First-principles data

Q: What does r²SCAN give for a neutral Nb vacancy defect (Vac(Nb)) (site 2 of 4) in orthorhombic Nb6WIr intermetallic [Amm2] (simulation box of 32 atoms)?
A: The average outward relaxation of the first-neighbor shell around the defect is -0.079 Å and the maximum host-atom displacement is 0.087 Å.

Task: estimate the r2SCAN+D3(BJ) result for a neutral S vacancy in HfTiS2Se2 [C2/m] (36-atom cell).
Answer: average outward relaxation of the first-neighbor shell around the defect 0.351 Å and maximum host-atom displacement 0.387 Å